Simulation summary

Formula; Symmetry; System; Method; Result
cubic CuAgYMg; F-43m; -; DFT (r2SCAN); ΔEf -0.22 eV per atom
trigonal SnHfS4; P3m1; under biaxial strain of -0.75% in the (0001) plane; evGW0@r²SCAN; theoretical band gap Eg 2.30 eV